First-principles data

Within r²SCAN, Y2MgS4 (Cmc21) is found to have a mean Bader basin volume (Y) of 14.5 Å³, a mean Bader basin volume (Mg) of 5.8 Å³ and a mean Bader basin volume (S) of 29.3 Å³.